Simulation summary

## interstitial N at the Σ11 (113)[1-10] symmetric tilt grain boundary in L12 Al3Sc, 0.9 solute atoms per nm²
RPBE results
remark: not checked against measurements
segregation energy from the same sort of site in bulk Al3Sc (negative if bound) (most stable site): -0.57 eV